Crystal  Space group  Method  Elastic constant C11 [GPa]  Elastic constant C12 [GPa]  Elastic constant C13 [GPa]  Elastic constant C22 [GPa]  Elastic constant C23 [GPa]  Elastic constant C33 [GPa]
MgTi5Zn6  Immm  DFT (r2SCAN)  155  92.2  69.2  129  87.0  153